Computed values

Formula	Space group	Case	Theory	Remark	Result
amorphous gallium zinc oxide with an atomic Ga:Zn ratio of 5:1	-	O atom (bonded to 3 Ga; 3.47 Å from the defect) at an O vacancy holding two H (charge 0; as two H on metals; the missing O was bonded to 2 Ga and 1 Zn; nearest metals Ga at 1.7 Å, Ga at 1.9 Å, Zn at 2.0 Å, Ga at 3.0 Å and Ga at 3.2 Å)	HSE06 on r²SCAN geometries	such values missed their lab check; a learned potential made the glass	NQCC C_Q for ¹⁷O 5.07 MHz
ScAl	Pm-3m	Sn migration by the vacancy mechanism, starting from Sn on Sc's site and a vacancy of Sc, whose lowest pair has Sn moved to Al's site	optB86b-vdW on r²SCAN geometries	the same calculation in r2SCAN missed its lab check; the whole cell distorts, so it may depend on the cell's size; may not be converged with the cell's size; an upper bound	Ea for diffusion at constant cv 0.91 eV
bare Ir(111) surface	-	band of the symmetric Pt-C stretch of CH3 bonded to Pt (one mode per cell) at the reacting site after the step Pt(MeCp)Me3 → Pt(MeCp)Me2* + Me*, 1.0 nm² cell	DFT (PBEsol)	not checked against measurements; other bonds also changed, which the equation doesn't show; the product may have lower forms	IR intensity per cell with the field normal to the surface 0.1 km/mol
amorphous gallium zinc oxide with an atomic Ga:Zn ratio of 2:1	-	Ga atom (with a share of the trapped electrons; neighbours O at 1.86, 1.88 and 2.03 Å; nearest metal Ga at 2.72 Å; 1.51 Å from the defect) at an O vacancy (charge 0; the missing O was bonded to 2 Ga and 1 Zn; nearest metals Ga at 1.5 Å, Ga at 1.7 Å, Zn at 2.6 Å, Zn at 3.2 Å and Ga at 3.6 Å)	HSE06 on r²SCAN geometries	such values missed their lab check; a learned potential made the glass	⁷¹Ga quadrupole coupling constant (C_Q) 20.4 MHz; quadrupolar asymmetry 0.58
Mg+Ta co-substituted Hf0.5Zr0.5O2 with the tetragonal P42/nmc structure (cation-site fractions: 6.25% Mg, 12.5% Ta)	-	stress-free, one quasi-random Hf13Zr13Ta4Mg2O64 cell	r²SCAN+rVV10	not checked against measurements; the tetragonal cell is distorted, and is tetragonal only on average	Hill average of the bulk modulus, KH 202 GPa; arithmetic mean of the Voigt and Reuss shear moduli 65 GPa
amorphous In-Ga-Zn-O (In:Ga:Zn = 3:2:1)	-	O atom (neighbours In at 2.18 Å (which has 5 O), In at 2.26 Å (6 O), In at 2.28 Å (6 O), In at 2.32 Å (5 O); 2.53 Å from the defect) at an O vacancy (charge +2; the missing O was bonded to 4 In; nearest metals In at 2.3 Å, In at 2.4 Å, In at 2.6 Å, In at 2.7 Å and Ga at 3.3 Å)	r2SCAN meta-GGA	such values missed their lab check; a learned potential made the glass; the structure isn't a minimum in HSE06	NQCC C_Q for ¹⁷O 4.61 MHz; quadrupolar asymmetry 0.21
the reaction AlI2* → AlI* + I* on Al-terminated NiAl(100)	-	-	RPBE//rev-vdW-DF2	an adsorbate has partly split; the top lies below the separated reactants or products	forward barrier Ea,fwd, referenced to the adsorbed reactant -0.11 eV
TaC	Fm-3m	In_Ta, rich limits set by the pure elements or spontaneous vacancies, ignoring other compounds	optB86b-vdW on r²SCAN geometries	not checked against measurements	dissolution energy of In from bulk In (Ta-rich) 4.44 eV; dissolution energy of In from bulk In (C-rich) 3.84 eV
CH3 adsorbed on the Br-precovered (6.5 nm⁻²), Si-terminated (112) surface of tetragonal MoSi2	-	1.24 nm² cell	rev-vdW-DF2	this method missed its lab check on clean surfaces; the surface itself rearranges; the layer rearranges into a higher form than its reference, and a lower one may exist; the layer has a lower arrangement that the search missed	ΔE_ads (negative for stable adsorption) -2.60 eV; coverage-induced change in adsorption energy from the clean surface (positive if weaker) 0.24 eV
Ta4N3	I4/mmm	interstitial C diffusion, on the way C takes a site of N and pushes that atom out, in the fastest direction, within the (001) plane, under 1 bar each of CH4 and H2, as if the solution stayed dilute and no compound formed	r²SCAN+rVV10 + harmonic transition-state theory on rescaled r²SCAN geometries and vibrations	not checked against measurements; a lower path may have been missed; beyond the dilute limit, so only a formal value	log₁₀[Φ/(atoms m⁻¹ s⁻¹)] at 100 °C -35.6; log₁₀[Φ/(atoms m⁻¹ s⁻¹)] at 400 °C -7.2; log₁₀[Φ/(atoms m⁻¹ s⁻¹)] at 800 °C 6.2
β-Ga2O3	C2/m	In on Ga's site next to Ti on Ga's site, charge +1, on the Ga site with 6 O at 1.94 to 2.07 Å, atom: O with 1 Ga at 1.87 Å, 1 Ti at 1.87 Å and 1 In at 2.16 Å, 1.9 Å from the defect	r²SCAN ΔSCF	such values missed their lab check	O 1s BE shift referenced to the same crystallographic site in the pristine host 0.64 eV; O 1s core-level binding energy shift relative to the average over O sites in the perfect crystal 0.42 eV; initial-state component of the oxygen 1s XPS chemical shift, referenced to the same crystallographic site in the defect-free host 0.95 eV; ΔEB(O 1s) due to final-state effects (vs. the same site in the pristine host) -0.31 eV
monoclinic ZrO2	P21/c	Ti on Zr's site next to Y on Zr's site, charge -1	r2SCAN meta-GGA	-	Bader charge of one Zr atom 3.1 Å from the defect center 2.66 e; average Bader charge of 2 O atoms 3.2 Å from the defect center -1.33 e; Bader charge of one O atom 3.6 Å from the defect center -1.33 e; Bader charge of one O atom 3.8 Å from the defect center -1.37 e; Bader charge of one O atom 4.1 Å from the defect center -1.34 e; Bader charge of one O atom 4.2 Å from the defect center -1.37 e
isolated slab with 6 metal-atom layers built from bulk ferroelectric Pca21 Hf0.5Zr0.5O2 in the (010) orientation	-	polar axis c, Hf and Zr in alternate planes, 2×1 cell, bare, doped with 1 La for Hf and 1 interstitial H per 53 Å² cell, dopants in the second cation layer	r²SCAN on r²SCAN+rVV10 geometries	the same calculation in r2SCAN+rVV10 missed its lab check; the doped film is only metastable with the dopants in the middle; includes a lasting rearrangement of the host with the dopants in the middle	E_seg vs. slab center (negative favors segregation) -0.501 eV per La
isolated slab with 6 metal-atom layers built from bulk ferroelectric Pca21 ZrO2 in the (001) orientation	-	polar axis c, 1×2 cell, with 2 × (OH⁻ added on the positive face and H⁺ added on the negative face), doped with 2 La for Zr and 1 O vacancy per 53 Å² cell, dopants in the outermost cation layer at the polarization's positive face	r²SCAN on r²SCAN+rVV10 geometries	the same calculation in r2SCAN+rVV10 missed its lab check; the doped film is only metastable with the dopants in the middle; includes a rearrangement of a face with the dopants in the middle	E_seg vs. slab center (negative favors segregation) -0.837 eV per La
bare Ru(0001) surface	-	band of the symmetric C-H stretch of CH3 bonded to O (one mode per cell) at the reacting site before the step OMe* → H2C=O* + H* (earlier: OMe is adsorbed alone), 1.0 nm² cell	r²SCAN+rVV10	such values missed their lab check in r2SCAN+rVV10	harmonic frequency ω 3000 cm^-1; anharmonic wavenumber estimated from a Morse potential 2869 cm^-1; harmonic band position after H → D exchange 2144 cm^-1
reaction SiH3Cl* → SiH2Cl* + H* on Si-terminated IrSi(011) (axes b < a < c) precovered with 7.6 Si per nm²	-	1.57 nm² cell	r²SCAN+rVV10//rev-vdW-DF2	not checked against measurements	reaction energy relative to isolated adsorbed species, without coadsorbate interactions -1.20 eV